Computed values

| Compound | Space group | Theory | Remark | Result |
|---|---|---|---|---|
| Y₃CuPbS₇ | P6₃, No. 173 | PBEsol | - | Debye temperature derived from elastic moduli 283.2 K |
| ordered PbS₀.₂₅Se₀.₇₅ | Pmmm, No. 47 | r²SCAN+SOC | - | formation energy -0.56 eV per atom |
| Mg₃SnS₄ | P4/mmm, No. 123 | HSE12s | without LO-TO splitting | ω_max(Γ) 321 cm⁻¹ |
| KAg₂PO₃S | Cm, No. 8 | PBEsol | - | volume 15.9 Å³/atom |